| compound | symmetry | method | result |
|---|---|---|---|
| GeAs4S8 | No. 216 | DFT-HSE06 | calculated smallest direct band-gap energy Eg,dir 2.07 eV; calculated band gap with SOC 1.45 eV |
| K3Al(PO4)2 | C2/m | DFT-HSE06 | calculated smallest direct band-gap energy Eg,dir 7.25 eV; calculated band gap with SOC 7.03 eV |
| Li2CaZnF6 | No. 146 | DFT-HSE06 | calculated smallest direct band-gap energy Eg,dir 8.27 eV; calculated band gap with SOC 8.18 eV |
| RbK2UF6 | No. 146 | DFT-HSE06 | calculated smallest direct band-gap energy Eg,dir 1.59 eV |